Simulation summary

| Crystal | Case | Functional | Shortest Ru-Si distance from the solute [Å] | Shortest Ru-Ni distance from the solute [Å] | Bader charge of the Ru solute [e] | Voronoi volume of the Ru solute [Å³] |
|---|---|---|---|---|---|---|
| C1 (CaF2-type) NiSi2 with Ru substituted on Si sites at the Σ11 (113)[1-10] symmetric tilt grain boundary | most stable site, one solute atom per 0.72 nm² | r²SCAN | 2.33 | 2.61 | -0.39 | 14.4 |